{"formula": "beta-Ga2O3", "sg": "C2/m", "case": "Na on Ga's site, charge -1, spin 1/2, on the Ga site with 6 O at a mean 2.00 Å, about C1 symmetry, nucleus: O with 2 Ga at 1.77 to 1.78 Å and 1 Na at 2.11 Å, 3.18 Å from the atom with the most spin", "xc": "HSE06", "remark": "the sign means little, as η is near 1", "quadrupole coupling eQVzz/h of ¹⁷O [MHz]": -5.21, "field-gradient asymmetry η": 1}
{"formula": "a shorted capacitor of polar (Pca21) Hf0.5Zr0.5O2 (001) between Ta-ended TaN(111) electrodes", "case": "6 cation planes thick, ordered alloy, rock-salt TaN strained to fit the film, abrupt single-domain model, polarization counted from cubic fluorite, at the interface that the polarization points toward", "xc": "r²SCAN+rVV10", "remark": "not checked against measurements; an electrode reconstructed", "distance from the film's outermost cations to the electrode's first plane [Å]": 2.54, "buckling of the electrode's first plane [Å]": 0.40, "Bader charge of the nearer half of the electrode [e/nm²]": 1.36, "mean Bader charge of the film's outermost O [e]": -1.32, "greatest height of the film's O beyond its outermost cations [Å]": 1.00}
{"formula": "polar orthorhombic (Pca21) ZrO2 with Mn on 6.25% of the cation sites and compensating vacancies on 3.12% of the O sites", "case": "stress-free, one quasi-random Zr30Mn2O62 cell, lowest unconstrained path found for polarization reversal in 32 formula units", "xc": "HSE06 on r²SCAN+rVV10 geometries", "remark": "not checked against measurements; its saddle is one of uniform reversal", "switching barrier [meV per formula unit]": 23.5}
{"formula": "monoclinic HfO₂", "sg": "P2₁/c", "case": "vacancy on the Hf sublattice (VHf), charge -4, atom: Hf with 7 O at 1.93 to 2.41 Å, 3.1 Å from the defect", "xc": "r2SCAN", "Bader charge of Hf (ground state) [e]": 2.61, "change in the Bader charge of Hf (from the perfect crystal) [e]": -0.04}